MACE-MPA-0 (machine-learned potential) predicts that ordered Zr₀.₅Hf₀.₅N (P4/mmm) (remark: without LO-TO splitting) has a highest zone-center phonon of 455 cm-1.
DFT-PBE gives a 2D sheet of GeS (remark: doubtful) a hole mass (harmonic mean over directions) of 0.778 m_e.
DFT-PBEsol gives SnSi7 (R3) (at 1.5 GPa) a change in volume of -1.787 %.
DFT-PBE gives HfGeSiTe6 (P2) a volume of 49.2 Å³/atom.